At the DFT (PBEsol) level, orthorhombic GaAlPAs (No. 26) (2 GPa) shows a lowest optical phonon frequency at Γ (imaginary shown as negative) of 65.14 1/cm.

According to DFT (PBE), wurtzite AlN (P63mc) (+2% uniaxial strain along [0001], other dimensions held) has a me* of 0.29 m₀.

According to DFT-LDA, rhombohedral Zn2AsBr (No. 160) has a mean atomic volume of 24 A^3/atom.

At the mBJ level, Al4PAs3 (Amm2) shows a me* of 0.34 m₀.

According to DFT (PBEsol), hexagonal BiAg2 (No. 191) has a lowest optical phonon frequency at Γ (imaginary shown as negative) of 25.79 1/cm.

At the DFT (PBE) level, cubic In3La (No. 221) shows a density of states N(E) averaged over approximately EF ± 0.2 eV of 0.521 states/eV per atom, a polycrystalline shear modulus in the Voigt-Reuss-Hill approximation of 28.77 GPa, an E_Hill of 72.66 GPa, a C11 of 85.13 GPa, a C12 of 34.03 GPa and a C44 of 31.14 GPa.

At the MACE-MPA-0 (machine-learned potential) level, tetragonal Sc2TiLaO6 (No. 121) shows a lowest optical phonon frequency at Γ (imaginary shown as negative) of -258.9 1/cm.

At the DFT (PBE) level, rhombohedral ordered Ta0.8Nb0.2C (No. 166) (-3% [0001] uniaxial strain, lateral dimensions fixed) shows a calculated energy gap of 0.0 eV.

According to DFT (PBEsol), a sheet of WSSe (in-plane εxx = εyy = -2%) has a calculated lowest direct bandgap of 2.137 eV.

According to PET-OMAD-S (machine-learned potential), cubic cesium hexabromoselenate (Cs2SeBr6) (No. 225) has a longitudinal sound speed in the polycrystalline material of 2.013 km/s, a transverse elastic wave velocity in the polycrystal of 1.247 km/s and a Debye temperature from elastic wave velocities of 126.7 K.

At the DFT (PBE) level, trigonal GaAlCu2O4 (No. 164) shows a K0 of 159 GPa.

At the DFT-LDA level, a sheet of BiOI (+3% uniaxial strain along a shortest lattice vector) shows a total energy per atom referenced to zero strain of 5.710 meV atom⁻¹ and a 2D uniaxial stress σ (positive in tension) of 2.324 N/m.